Simulation summary

We ran r2SCAN on RbAgH2 (I-42d, #122) and found that its magnetic moment per atom is 0.00 Bohr magnetons per atom.
We ran r2SCAN on Ag2GeS3 (Cmc21) and found that its magnetic moment per atom is 0.00 Bohr magnetons per atom.